First-principles data

1. SnGeSi6C8 [Cm]: PET-MAD-S 1.6 (machine-learned potential) GH 157.5 GPa, Hill-averaged Young's modulus 372.1 GPa, highest zone-center phonon frequency of the computed cell 911.6 cm⁻¹, excess enthalpy over a mechanical mixture of R3m SnSi3C4 and R3m GeSi3C4 2.654 meV atom⁻¹